Ru(0001), with a quarter layer of O in hcp hollows (2×2), recoil ejection of Ru from the surface, kick along the outward normal to the Ru atom, which has 10 Ru-Ru and 1 Ru-O bonds to the surface and lies 1.14 Å below the highest atom, 1.01 nm² cell at 0 K, one trajectory after a recoil of 9.66 eV
functional: r2SCAN molecular dynamics
site-projected magnetic moment of the Ru (atomic spheres) at 127.47 fs: 3.14 μ_B
site-projected magnetic moment of the Ru (atomic spheres) at 163.47 fs: 3.32 μ_B